La2V2N5 (space group C2/m, monoclinic) was studied in r²SCAN, where its V–N nearest-neighbor distance equals 1.72 Å and its La–N nearest-neighbor distance equals 2.48 Å. Within r2SCAN+rVV10, CoIn2Te4 (space group I-42m, tetragonal) is found to have a Co–Te nearest-neighbor distance of 2.59 Å and an In–Te nearest-neighbor distance of 2.81 Å.